DFT results

r2SCAN gives the (001) facet of Y$_{15}$LaO$_{24}$ (space group No. 5) (outermost layer YO$_2$, subsurface O, 2 Y, YO$_3$ and YO$_2$, from the bulk band edges) an ionization energy of 5.26 eV. HSE06 predicts that the (010) facet of C$_6$H$_6$CuN$_5$ (space group No. 59) (outermost layer 2 H (out of NH$_2$), subsurface C, H, C, N (out of NH$_2$), CuC$_2$N$_3$, NH$_2$, C, C, H, H, C, C and NH$_2$, from the bulk band edges) has an ionization energy of 4.25 eV. r²SCAN+rVV10 gives the (1110) facet of ordered Mg$_{0.2}$Hg$_{0.8}$S (space group No. 119) (outermost layer MgHg$_4$S$_5$, subsurface MgHg$_4$S$_5$, from the bulk band edges) an ionization energy of 5.86 eV. r²SCAN+rVV10 predicts that the (001) surface of BiCuSe2 (space group Pnma) (ending in Se over Cu, from the bulk band edges) has an ionization energy of 5.21 eV. HSE06 gives the (103) facet of ordered GeSe$_{0.25}$S$_{0.75}$ (space group No. 6) (outermost layer Ge, subsurface half a layer of S, GeSe (out of GeSeS) and Ge, from the bulk band edges) an ionization energy of 4.85 eV. r2SCAN predicts that the (100) facet of In$_5$Bi$_3$S$_{12}$ (space group No. 12) (outermost layer S, subsurface S and In, from the bulk band edges) has an ionization energy of 6.51 eV. r²SCAN+U predicts that the (11-1) surface of NiP2O6 (space group C2/c) (ending in O over Ni (out of NiO), O, PO, O, O, O, PO, P (out of PO) and O, from the bulk band edges) has an ionization energy of 9.13 eV. HSE06 gives the (110) facet of SnPb$_3$Te$_4$ (space group No. 123) (outermost layer SnPb3Te4, subsurface SnPb3Te4, from the bulk band edges) an ionization energy of 4.26 eV. r2SCAN gives the (001) facet of strontium thiogallate (space group No. 70) (outermost layer half a layer of Sr, subsurface S, from the bulk band edges) an ionization energy of 4.62 eV. HSE06 predicts that the (110) facet of InMg$_2$CuSe$_4$ (space group No. 8) (outermost layer Se, subsurface Mg, Se and In, from the bulk band edges) has an ionization energy of 5.07 eV. r2SCAN predicts that the (101) facet of RuCuF$_7$ (space group No. 74) (outermost layer F, subsurface Cu, from the bulk band edges) has an ionization energy of 8.77 eV. r²SCAN+U gives the (11$\bar{2}$0) facet of Mn$_2$La$_3$Sb$_3$O$_{14}$ (space group No. 166) (outermost layer half a layer of La$_2$Sb$_2$, subsurface 2 O, from the bulk band edges) an ionization energy of 3.71 eV. HSE06 gives the (100) facet of PtCeBa$_2$O$_6$ (space group No. 225) (outermost layer CePtO$_4$, subsurface O, from the bulk band edges) an ionization energy of 5.27 eV. r2SCAN gives the (0001) surface of SrSnTeO6 (space group P312) (ending in half a plane of Sr over 3 O, from the bulk band edges) an ionization energy of 5.14 eV. r²SCAN+rVV10 gives the (010) facet of TaBa$_3$As$_3$O (space group No. 62) (outermost layer Ba, subsurface As, from the bulk band edges) an ionization energy of 3.36 eV. HSE06 predicts that the (21-3) surface of Gd4Zr3O12 (space group P1) (ending in 3 O over Gd4Zr3O9, from the bulk band edges) has an ionization energy of 6.43 eV. HSE06 predicts that the (010) surface of MgZn3F8 (space group Cm) (ending in MgZn3F8 over MgZn3F8, from the bulk band edges) has an ionization energy of 9.34 eV. r2SCAN predicts that the (001) facet of La$_2$CaO$_4$ (space group No. 62) (outermost layer O, subsurface O and Ca, from the bulk band edges) has an ionization energy of 5.31 eV. r2SCAN predicts that the (110) facet of ordered BeSe$_{0.5}$S$_{0.5}$ (space group No. 122) (outermost layer Be$_2$SeS, subsurface Be$_2$SeS, from the bulk band edges) has an ionization energy of 6.40 eV. r2SCAN gives the (001) surface of monoclinic LaTaO4 (space group P21/c) (ending in O over La, from the bulk band edges) an ionization energy of 5.80 eV. HSE06 predicts that the (0001) surface of As2Se3 (space group P-3m1) (ending in Se over As, from the bulk band edges) has an ionization energy of 5.41 eV. r2SCAN gives the (001) facet of Ga$_3$Ba$_3$N$_5$ (space group No. 15) (outermost layer half a layer of Ba, subsurface N, from the bulk band edges) an ionization energy of 2.40 eV. HSE06 predicts that the (010) facet of aluminum tantalate (space group No. 12) (outermost layer AlTaO$_4$, subsurface AlTaO$_4$, from the bulk band edges) has an ionization energy of 8.06 eV. r2SCAN gives the (211) facet of B3 beryllium selenide (outermost layer half a layer of BeSe, subsurface BeSe, from the bulk band edges) an ionization energy of 5.89 eV. HSE06 gives the (10$\bar{1}$2) facet of chloropyromorphite (lead chlorophosphate) (outermost layer O (out of Pb$_2$O), subsurface half a layer of Pb$_2$O$_2$, O, half a layer of Pb$_2$P$_2$O$_2$, half a layer of Pb$_2$O$_2$, 2 Pb (out of Pb$_2$O) and O, from the bulk band edges) an ionization energy of 6.85 eV. HSE06 predicts that the (10$\bar{1}$0) facet of Zn$_2$BaF$_6$ (space group No. 162) (outermost layer half a layer of BaF$_2$, subsurface Zn, from the bulk band edges) has an ionization energy of 8.99 eV. r2SCAN predicts that the (110) facet of ZnCu$_2$SiSe$_2$S$_2$ (space group No. 5) (outermost layer half a layer of Se, subsurface Cu, from the bulk band edges) has an ionization energy of 5.59 eV. r2SCAN gives the (010) facet of Lu$_2$O$_4$ (space group No. 12) (outermost layer LuO$_2$, subsurface LuO$_2$, from the bulk band edges) an ionization energy of 4.85 eV. r2SCAN gives the (103) surface of Ag3Ga2AlSe6 (space group I-4) (ending in 3 Se over 3 Ga, from the bulk band edges) an ionization energy of 5.82 eV. HSE06 gives the (001) surface of Lu6Ge4O17 (space group P2/c) (ending in Lu over O and O, from the bulk band edges) an ionization energy of 6.37 eV. r2SCAN predicts that the (10-10) surface of BaGa2O4 (space group P6322) (ending in Ga2O3 over Ga2O3, from the bulk band edges) has an ionization energy of 7.15 eV. r2SCAN gives the (201) surface of BaPd2S4 (space group P21/m) (ending in S (out of 3 S) over S, 2 S (out of 3 S) and BaPd, from the bulk band edges) an ionization energy of 5.17 eV.